Computed values

Co2ErSi2(101) [I4/mmm] (outermost layer half a layer of Er, subsurface Co) was studied in r2SCAN, where its vacuum work function equals 3.51 eV.
Sc5Te3(10-10) [P6_3/mcm] (outermost layer Te, subsurface Sc) was studied in r2SCAN, where its vacuum work function equals 3.47 eV.